Task: estimate the HSE06 result for Al$_2$Ir$_5$La (space group I4/mmm, tetragonal) (on the lattice of LaPt5Al2).
Answer: theoretical E$_{gap}$ 0.0 eV

Q: What does PBEsol give for Na$_2$KBN$_2$ (space group I4/mmm, tetragonal)?
A: The theoretical E$_{gap}$ is 1.9 eV.

Q: What does r2SCAN give for ordered Hf$_{0.75}$Ti$_{0.25}$P (space group P3m1, trigonal) (at 5 GPa)?
A: The theoretical E$_{gap}$ is 0.0 eV.

Task: estimate the TM result for In$_2$CdY (space group C2/m, monoclinic).
Answer: theoretical E$_{gap}$ 0.0 eV

Task: estimate the HSE06 result for Ga$_3$Ag$_2$Ta (space group P4mm, tetragonal).
Answer: theoretical E$_{gap}$ 0.0 eV

Q: What does HISS give for VZrBr$_6$ (space group P$\bar{3}$1m, trigonal)?
A: The theoretical E$_{gap}$ is 3.1 eV.

Task: estimate the PBEsol result for ordered AlAs$_{0.5}$Sb$_{0.5}$ (space group Pmm2, orthorhombic).
Answer: theoretical E$_{gap}$ 0.5 eV

Q: What does HSE06+D3(BJ) give for Mo$_2$Ti$_2$S$_5$Te$_3$ (space group P3m1, trigonal)?
A: The theoretical E$_{gap}$ is 0.0 eV.

Task: estimate the WC result for Ir$_2$SbAsSe$_2$ (space group P2$_1$, monoclinic) (-2.25% uniaxial strain along [001]).
Answer: theoretical E$_{gap}$ 0.9 eV

Q: What does GFN1-xTB (tight binding) give for Ge$_2$Si (space group P$\bar{3}$m1, trigonal) (-0.75% biaxial strain in the (0001) plane) (remark: doubtful: the gap is so narrow that the bands may be crossed or inverted)?
A: The theoretical E$_{gap}$ is 0.1 eV.

Task: estimate the r2SCAN result for RbClF6 (space group R-3m) (on the lattice of RbBrF6).
Answer: theoretical E$_{gap}$ 3.6 eV

Q: What does PBEsol give for Al$_2$ZnCuAu$_2$Ti$_2$ (space group P$\bar{4}$m2, tetragonal)?
A: The theoretical E$_{gap}$ is 0.0 eV.